CsLiFeS₂ (Cmme, #67), P atom occupying a S lattice site, 1 out of 12 by DFT (r2SCAN) => M_tot per cell 23 Bohr magnetons, highest spin magnetic moment among all atomic sites 3.397 Bohr magnetons
GdCuOSe (P4/nmm, #129), I atom occupying a Se lattice site, 1 out of 8 by hybrid DFT (HSE06) (remark: doubtful) => M_tot per cell 56.5 Bohr magnetons, highest spin magnetic moment among all atomic sites 6.878 Bohr magnetons